Calculated properties

Fe on B's site in BN [F-43m] (charge 0, spin 5/2, about Td symmetry, nucleus: B with 4 N at 1.54 to 1.57 Å, 5.13 Å from the atom with the most spin, mean of 12 alike) was studied in hybrid DFT (HSE06) (remark: in a test radical the isotropic part was over 25% off the all-electron value), where its ¹¹B isotropic HFCC equals 0.17 MHz and its ¹¹B anisotropic hyperfine constant b (A∥ = a + 2b) equals 0.18 MHz.